DFT results

With B3LYP-D4/C-PCM, we obtain for the second transition state in the aqueous cleavage of the Sn-O bond of Sn(OH)3-OIn(OH)2(H2O) (a cluster model of an oxide of In, Ga, Zn or Sn, such as IGZO or ITO) by HF with H3O⁺ (3 further explicit waters, etchant at 1 mol/L, its parts already together, a path on which the metal first binds the new group; at this point: Sn-O breaks) a distance between the central Sn and the leaving O of 3.135 Å and a magnitude of the imaginary frequency ν‡ of 86 cm^-1.

With B3LYP-D4/C-PCM, we obtain for the third transition state in the aqueous cleavage of the Sn-O bond of Sn(OH)3-OZn(OH)(H2O)2 (a cluster model of an oxide of In, Ga, Zn or Sn, such as IGZO or ITO) by H3PO4 (3 further explicit waters, etchant at 1 mol/L, a path on which the metal first binds the new group; at this point: Sn-O breaks) a distance between the central Sn and the leaving O of 3.189 Å and a magnitude of the imaginary frequency ν‡ of 86 cm^-1.

Calculations on the second transition state in the aqueous cleavage of the Sn-O bond of Sn(CH3)(OH)2-OSn(OH)2CH3 (a cluster model of a tin-oxo resist) by H3PO4 (3 further explicit waters, etchant at 1 mol/L, a path on which the metal first binds the new group; at this point: 3 H transfers) with B3LYP-D4/C-PCM yield a distance between the central Sn and the leaving O of 1.989 Å and a magnitude of the imaginary frequency ν‡ of 645 cm^-1.

With B3LYP-D4/C-PCM, we obtain for the transition state in the aqueous cleavage of the Sn-O bond of Sn(OH)3-OSn(OH)3 (a cluster model of SnO2) by OH⁻ (4 further explicit waters, etchant at 1 mol/L, hydrolysis; at this point: Sn-O breaks) a distance between the central Sn and the leaving O of 2.931 Å and a magnitude of the imaginary frequency ν‡ of 103 cm^-1.

With B3LYP-D4/C-PCM, we obtain for the first transition state in the aqueous cleavage of the Sn-O bond of Sn(CH3)(OH)2-OSn(OH)2CH3 (a cluster model of a tin-oxo resist) by H2O2 (keeping its O-O bond) (3 further explicit waters, etchant at 1 mol/L, a path on which the metal first binds the new group; at this point: Sn-O forms and 2 H transfers) a distance between the central Sn and the leaving O of 2.019 Å, a magnitude of the imaginary frequency ν‡ of 559 cm^-1, a forming Sn–O bond distance of 2.259 Å and a forming bond–leaving group bond angle of 80 degrees.

Calculations on gaseous Sn(OH)3 (name: trihydroxotin) with ωB97X-D3(BJ) yield a distance from the tin centre to a ligand oxygen atom of 1.968 Å and an O–Sn–O valence angle of 106 degrees.

Calculations on the first transition state in the aqueous cleavage of the Sn-O bond of Sn(OH)3-OGa(OH)2(H2O) (a cluster model of an oxide of In, Ga, Zn or Sn, such as IGZO or ITO) by H2O2 (keeping its O-O bond) (3 further explicit waters, etchant at 1 mol/L, a path on which the metal first binds the new group; at this point: Sn-O forms) with B3LYP-D4/C-PCM yield a distance between the central Sn and the leaving O of 1.949 Å, a magnitude of the imaginary frequency ν‡ of 91 cm^-1, a forming Sn–O bond distance of 3.116 Å and a forming bond–leaving group bond angle of 83 degrees.

With B3LYP-D4/C-PCM, we obtain for the second transition state in the aqueous cleavage of the Sn-O bond of Sn(CH3)(OH)2-OSn(OH)2CH3 (a cluster model of a tin-oxo resist) by Cl⁻ (3 further explicit waters, etchant at 1 mol/L, a path on which the metal first binds the new group; at this point: Sn-O breaks) a distance between the central Sn and the leaving O of 3.143 Å and a magnitude of the imaginary frequency ν‡ of 60 cm^-1.